DFT results

1. AuAgIn4 (space group P4/mmm): GGA-PBEsol density of states within about 0.4 eV of the Fermi level 0.336 states/eV per atom
2. Ti4ZnInN2 (space group P-6m2), neutral Zn-on-In antisite, 32-atom cell, from the pure elements: PET-OMat-S (machine-learned potential) formation energy 0.0 eV
3. Ca3STe2 (space group P63/mmc), (10-10) surface, 7.3 Å film: HSE06 hybrid DFT mean distance to the nearest neighbour 2.890 Å, distance between the film's outermost nuclei 7.911 Å, shortest distance between two atoms 2.777 Å
4. In2TiO3 (space group Pnma): vdW-DF-cx theoretical band gap 1.2 eV
5. TiMo5Al2 (space group P-4m2), Zn substituting for Al, 25% Zn: r2SCAN meta-GGA lattice constant a 4.969 Å, lattice constant c 4.925 Å, mean distance from the doped site to its 12 nearest neighbours 2.765 Å, change in volume per atom -0.332 %
6. (10-10) Sc2SiTe surface (space group R-3m, No. 166), 5.7 Å slab: r2SCAN meta-GGA work function 3.3 eV
7. Sn2S3Se (space group Cm, No. 8), nanosheet, 2 ML: HSE06@PBE theoretical smallest direct gap 1.826 eV
8. InGaTeS5 (space group P1): HSE06 hybrid DFT theoretical band gap 2.9 eV
9. Rb2K2ZnP2 (space group R3m, No. 160): GGA-PBEsol density 2.530 g/cm³, mean distance to the nearest neighbour 2.856 Å, lattice constant a 5.706 Å, lattice constant c 26.29 Å, mean distance from K to its 9 nearest neighbours 3.641 Å, mean distance from Rb to its 9 nearest neighbours 3.639 Å
10. Cr2Ni13 (space group P-1, No. 2): r2SCAN meta-GGA density of states within about 0.4 eV of the Fermi level 1.499 states/eV per atom
11. LaZnSbS (space group R-3m, No. 166), hafnium-on-lanthanum substitution, sublattice concentration 1/8: r²SCAN+SOC (remark: doubtful: it includes the strain energy of another functional's geometry) substitution energy 2.9 eV
12. Ag2Cu7 (space group R-3), (11-20) surface, 9.1 Å film: DFT-LDA (remark: doubtful: the k-mesh, or the interpolation on it, may be too coarse) work function 4.9 eV
13. (100) Ir2Co surface (space group C2/m, No. 12), 4.7 Å slab: PBEsol+SOC density of states within about 0.2 eV of the Fermi level 1.465 states/eV per atom, largest spin moment on one atom 1.300 μB, largest orbital moment on one atom, in size 0.053 μB
14. SnPt3S4Se4 (space group Cm, No. 8), neutral selenium vacancy (site 4 of 4), 36-atom supercell, elemental reference states: DFT-LDA (remark: doubtful: it includes the strain energy of another functional's geometry) formation energy 2.6 eV
15. BaPtGaSn2 (space group I4mm, No. 107), yttrium-on-barium substitution, sublattice concentration 1/5: MACE-MPA-0 (machine-learned potential) substitution energy 0.8 eV
16. NbMoSeTe3 (space group P3m1, No. 156), neutral fluorine interstitial defect, 24-atom simulation cell: r²SCAN+rVV10 (remark: doubtful) density of states within about 0.4 eV of the Fermi level 0.351 states/eV per atom, net spin moment of the cell 2.292 μB, largest spin moment on one atom 0.340 μB
17. Hf2Ru6C (space group Fm-3m): GGA-PBEsol formation energy -0.3 eV/atom
18. ScNbGe (space group P4/nmm), (001) surface, 22.1 Å film: r²SCAN+SOC work function 2.6 eV
19. BaIn4Ga3 (space group P4/mmm, No. 123), neutral gallium vacancy (8-fold site), 32-atom simulation cell: r2SCAN meta-GGA mean outward shift of the defect site's first shell of neighbours -0.164 Å, largest shift of a host atom 0.168 Å
20. Cs2MnF5 (space group P4/mmm, No. 123), magnesium-on-manganese substitution, sublattice concentration 1/4: GGA-PBEsol (remark: not the ground state) net spin moment of the cell 11 μB, largest spin moment on one atom 3.156 μB
21. CrGe2F6 (space group P-1), sheet, 1 layer: BEEF-vdW electron affinity 3.1 eV
22. Ba3SrTa2O9 (space group P-3m1, No. 164), hydrogen-on-oxygen substitution (6-fold site), sublattice concentration 1/27: MACE-MPA-0 (machine-learned potential) substitution energy 4.6 eV
23. Ta2MoSe4Te2 (space group P3m1, No. 156), neutral selenium vacancy (site 1 of 4), 36-atom supercell, elemental reference states: r2SCAN meta-GGA (remark: doubtful: it includes the strain energy of another functional's geometry) formation energy 2.3 eV
24. Ag5Cu3 (space group Pmm2, No. 25), gold-on-silver substitution (next to 7 Ag and 6 Cu), sublattice concentration 1/20: GGA-PBEsol density of states within about 0.4 eV of the Fermi level 0.278 states/eV per atom
25. Cs3RbAg2PAs (space group Pm, No. 6): DFT-LDA (remark: doubtful: it includes the strain energy of another functional's geometry) energy of mixing from Cs4Ag2PAs and Rb4Ag2PAs in the Amm2 structure 2.843 meV/atom
26. SmScGe (space group I4/mmm, No. 139): GGA-PBEsol volume 24 Å³/atom
27. (110) Sr2Rh surface (space group Fm-3m, No. 225), 10.2 Å slab: HSE06 hybrid DFT (remark: doubtful: it includes the strain energy of another functional's geometry) surface energy 0.5 J/m2
28. HfGe, (001) film, about 10 Å thick, with Ni for the outermost Ge: GGA-PBEsol density of states within about 0.2 eV of the Fermi level 0.769 states/eV per atom
29. InAl5As6 (space group Pm): GGA-PBEsol formation energy -0.4 eV/atom
30. SrCoSi (space group P4/nmm, No. 129), neutral strontium vacancy, 24-atom simulation cell: r²SCAN-L density of states within about 0.4 eV of the Fermi level 0.632 states/eV per atom
31. Hf3VS4Se4 (space group Pm, No. 6), nanosheet, 1-layer slab: r2SCAN meta-GGA density of states within about 0.2 eV of the Fermi level 0.160 states/eV per atom, spin polarisation near the Fermi level 75.48 %, largest spin moment on one atom 1.236 μB
32. (001) CrSbSe surface (space group P213, No. 198), 12.6 Å slab: HSE06 hybrid DFT net magnetic moment 1.0 μB/atom